{"formula": "first TS in the W-O bond-breaking reaction of HF2⁻(aq) with the WO3 model cluster WO2(OH)-OWO2OH", "case": "2 further explicit waters, etchant at 1 mol/L, a path on which the metal first binds the new group; at this point: W-F forms", "xc": "B3LYP-D4/C-PCM", "W-O bond distance (bond to the leaving group) [Å]": 1.845, "imaginary-mode frequency νi (magnitude) [1/cm]": 86, "forming W–F bond distance [Å]": 2.890, "forming bond–leaving group bond angle [deg]": 78}
{"formula": "first intermediate in the aqueous cleavage of the W-O bond of WO2(OH)-OWO2OH (a cluster model of WO3) by F⁻", "case": "4 further explicit waters, etchant at 1 mol/L, a path on which the metal first binds the new group; at this point: with the bond whole and a new group other than water on the metal", "xc": "B3LYP-D4/C-PCM", "W-O bond distance (bond to the leaving group) [Å]": 1.928, "W–F distance to the incoming group [Å]": 2.103, "new bond–leaving group bond angle [deg]": 83}